Calculations on monoclinic InGaSTe in No. 6 with GGA-PBEsol yield a lattice parameter a of 4.826 Å, a cell length b of 4.044 Å and a unit cell dimension c of 10.60 Å.
Calculations on the hexagonal Ni$_{6}$Zn$_{2}$Ge(10-10) surface in No. 189 (d$_{slab}$ = 11.7 Å) with r2SCAN+rVV10 yield a calculated energy band gap of 0.00 eV.
Calculations on the hexagonal Au$_{3}$Cu$_{3}$Ga(0001) surface in No. 176 (d$_{slab}$ = 11.2 Å) with GGA-PBEsol yield a density of electronic states g(E) within roughly 0.2 eV on either side of the Fermi level of 0.324 states/eV per atom.
Calculations on the tetragonal RbCl$_{2}$(100) surface in No. 139 (d$_{slab}$ = 11.2 Å) with DFT-LDA (remark: doubtful: it includes the strain energy of another functional's geometry) yield a specific surface energy of 0.25 J m⁻².
With MACE-MPA-0 (machine-learned potential), we obtain for the tetragonal CrIr$_{2}$Rh(100) surface in No. 119 (d$_{slab}$ = 3.8 Å) a specific surface energy of 2.34 J m⁻².
With SevenNet-l3i5 (machine-learned potential), we obtain for a neutral Sb vacancy (site 1 of 3) in Sr2AgCu3Sb4 in P-4m2 (30-atom cell, from the pure elements) an E$_{f}$ of 0.50 eV.
Calculations on the neutral Sb vacancy (VSb) in rhombohedral antimony phosphide (SbP) in No. 160 (in the antimony-rich limit, using a cell of 32 atoms) with rVV10 (remark: doubtful) yield an E$_{f}$ of 1.94 eV.
With r²SCAN, we obtain for a neutral Mo vacancy in Ta3W4Mo2 in P-3m1 (36-atom cell) an average nearest-neighbor outward relaxation at the defect site of -0.034 Å and a maximum host-atom displacement of 0.114 Å.
With r²SCAN, we obtain for Au substituting for Ag (site 3 of 3) in Ag5Cu2 in I4/mmm (1 in 25) a lattice parameter a of 2.879 Å, a unit cell dimension c of 26.37 Å, a mean distance between the dopant and its 12 nearest neighbours of 2.899 Å and a change in average atomic volume of 0.013 %.
Calculations on the (100) surface of Pt3Pd7 in C2/m (6.9 Å film) with r2SCAN+SOC (remark: doubtful: it includes the strain energy of another functional's geometry) yield a specific surface energy of 1.96 J m⁻².
Calculations on rhombohedral BiSbSeTe$_{2}$ in No. 166 with rev-vdW-DF2 yield an E$_{f}$ of -0.25 eV atom⁻¹.
Calculations on monoclinic Y$_{2}$Ni$_{2}$Si in No. 12 with HSE yield a calculated energy band gap of 0.00 eV.